DFT results

Formula, Space group, Functional, Result
C₁₀H₂₄Br₃HgN, No. 2, r²SCAN+rVV10, electric field gradient (EFG) V_zz at nitrogen nuclei -0.165 ×10²¹ V/m²; electric field gradient asymmetry η at the nitrogen nucleus 0.66; abs(C_Q) for N 0.082 MHz; highest NQR transition frequency for N 0.074 MHz
FrLuZnTe₃, No. 63, r²SCAN+rVV10, electric field gradient (EFG) V_zz at francium nuclei 12.3 ×10²¹ V/m²; electric field gradient asymmetry η at the francium nucleus 0.37; electric field gradient (EFG) V_zz at lutetium nuclei 7.80 ×10²¹ V/m²; electric field gradient asymmetry η at the lutetium nucleus 0.25; abs(C_Q) for Lu 659 MHz; highest NQR transition frequency for Lu 140 MHz
K2BiCrSe4, P2/m, r²SCAN+rVV10, electric field gradient (EFG) V_zz at bismuth nuclei 2.83 ×10²¹ V/m²; electric field gradient asymmetry η at the bismuth nucleus 0.41; abs(C_Q) for Bi 28.8 MHz; highest NQR transition frequency for Bi 4.74 MHz; electric field gradient (EFG) V_zz at chromium nuclei -0.88 ×10²¹ V/m²; electric field gradient asymmetry η at the chromium nucleus 0.90
Fe₅CoGa₂, No. 55, DFT-r2SCAN, electric field gradient (EFG) V_zz at cobalt nuclei -2.31 ×10²¹ V/m²; electric field gradient asymmetry η at the cobalt nucleus 0.42; abs(C_Q) for Co 23.4 MHz; highest NQR transition frequency for Co 4.93 MHz; electric field gradient (EFG) V_zz at gallium nuclei -0.52 ×10²¹ V/m²; electric field gradient asymmetry η at the gallium nucleus 0.02
K₃Sr₂RhO₆, No. 12, DFT-r2SCAN, electric field gradient (EFG) V_zz at strontium nuclei 9.58 ×10²¹ V/m²; electric field gradient asymmetry η at the strontium nucleus 0.06; abs(C_Q) for Sr 70.6 MHz; highest NQR transition frequency for Sr 11.8 MHz; electric field gradient (EFG) V_zz at rhodium nuclei 13.8 ×10²¹ V/m²; electric field gradient asymmetry η at the rhodium nucleus 0.07
NaCoH₂BP₂O₉, No. 14, r²SCAN+U, electric field gradient (EFG) V_zz at sodium nuclei 0.87 ×10²¹ V/m²; electric field gradient asymmetry η at the sodium nucleus 0.49; abs(C_Q) for Na 2.18 MHz; highest NQR transition frequency for Na 1.13 MHz; electric field gradient (EFG) V_zz at cobalt nuclei 8.90 ×10²¹ V/m²; electric field gradient asymmetry η at the cobalt nucleus 0.69
ZnScRhO₄, No. 74, DFT-r2SCAN, electric field gradient (EFG) V_zz at zinc nuclei -2.59 ×10²¹ V/m²; electric field gradient asymmetry η at the zinc nucleus 0.84; abs(C_Q) for Zn 7.65 MHz; highest NQR transition frequency for Zn 2.08 MHz; electric field gradient (EFG) V_zz at scandium nuclei 1.35 ×10²¹ V/m²; electric field gradient asymmetry η at the scandium nucleus 0.88
Mn₂(SO₄)₃, No. 148, r²SCAN+U, electric field gradient (EFG) V_zz at sulfur nuclei 3.06 ×10²¹ V/m²; electric field gradient asymmetry η at the sulfur nucleus 0.91; abs(C_Q) for S 5.13 MHz; highest NQR transition frequency for S 2.90 MHz
CaBr₂·2H₂O, No. 12, r²SCAN+rVV10, electric field gradient (EFG) V_zz at calcium nuclei -3.88 ×10²¹ V/m²; electric field gradient asymmetry η at the calcium nucleus 0.11; abs(C_Q) for Ca 3.83 MHz; highest NQR transition frequency for Ca 0.820 MHz; electric field gradient (EFG) V_zz at oxygen nuclei -15.0 ×10²¹ V/m²; electric field gradient asymmetry η at the oxygen nucleus 0.74
In₂SiS₃, No. 2, r²SCAN+rVV10, electric field gradient (EFG) V_zz at silicon nuclei 2.44 ×10²¹ V/m²; electric field gradient asymmetry η at the silicon nucleus 0.97
SrAgZn, C2/m, DFT-r2SCAN, electric field gradient (EFG) V_zz at zinc nuclei 2.28 ×10²¹ V/m²; electric field gradient asymmetry η at the zinc nucleus 0.07; abs(C_Q) for Zn 6.71 MHz; highest NQR transition frequency for Zn 2.01 MHz
Sc₂Ti₄In₃C₃, No. 15, DFT-r2SCAN, electric field gradient (EFG) V_zz at scandium nuclei 2.07 ×10²¹ V/m²; electric field gradient asymmetry η at the scandium nucleus 0.29; abs(C_Q) for Sc 11.0 MHz; highest NQR transition frequency for Sc 2.34 MHz
CaLaPd₆, No. 187, DFT-r2SCAN, electric field gradient (EFG) V_zz at calcium nuclei -0.02 ×10²¹ V/m²; electric field gradient (EFG) V_zz at lanthanum nuclei 2.27 ×10²¹ V/m²; electric field gradient asymmetry η at the lanthanum nucleus 0.00; abs(C_Q) for La 11.3 MHz; highest NQR transition frequency for La 2.43 MHz
Ti4GeC2Bi, P-6m2, DFT-r2SCAN, electric field gradient (EFG) V_zz at germanium nuclei -21.5 ×10²¹ V/m²; electric field gradient asymmetry η at the germanium nucleus 0.00; abs(C_Q) for Ge 102 MHz; highest NQR transition frequency for Ge 17.0 MHz; electric field gradient (EFG) V_zz at carbon nuclei 0.22 ×10²¹ V/m²; electric field gradient asymmetry η at the carbon nucleus 0.00
CuGaF₅, No. 71, r²SCAN+U, electric field gradient (EFG) V_zz at copper nuclei 22.5 ×10²¹ V/m²; electric field gradient asymmetry η at the copper nucleus 0.41; abs(C_Q) for Cu 120 MHz; highest NQR transition frequency for Cu 61.6 MHz; electric field gradient (EFG) V_zz at gallium nuclei -2.72 ×10²¹ V/m²; electric field gradient asymmetry η at the gallium nucleus 0.70
Y₂Pd₄GaSn₃, No. 115, DFT-r2SCAN, electric field gradient (EFG) V_zz at yttrium nuclei 2.79 ×10²¹ V/m²; electric field gradient asymmetry η at the yttrium nucleus 0.24; electric field gradient (EFG) V_zz at gallium nuclei -3.78 ×10²¹ V/m²; electric field gradient asymmetry η at the gallium nucleus 0.00; abs(C_Q) for Ga 15.6 MHz; highest NQR transition frequency for Ga 7.81 MHz